Computed values

Q: What does r²SCAN+rVV10 give for trichloro(cyclopentadienyl)hafnium adsorbed on a full inhibitor layer of acetic acid (bound by AcOH + OH* → C2H3O2* + H2O; 6.7 per nm²), less one molecule per cell, on amorphous HfO2 with 6.7 OH per nm² (1.19 nm² cell) (remark: one patch of a glass that a learned potential made)?
A: The shortest distance from the molecule's Hf to an inhibitor's O is 2.09 Å, the height of the precursor's Hf above the undisturbed layer's top heavy atom is 1.7 Å and the net Bader charge of the adsorbed molecule is -0.09 e.

Task: estimate the r²SCAN+rVV10 result for tris(methylcyclopentadienyl)yttrium adsorbed on a full inhibitor layer of butanethiol (bound by BuSH → C4H9S* + ½ H2; 5.6 per nm²), less one molecule per cell, on clean TiN(100) (1.78 nm² periodic slab model) (remark: its electronic state is in doubt; the reference layer relaxed to a lower form).
Answer: shortest distance from the molecule's H to an inhibitor's H 2.24 Å, height of the precursor's Y above the undisturbed layer's top heavy atom 3.8 Å and net Bader charge of the adsorbed molecule 0.01 e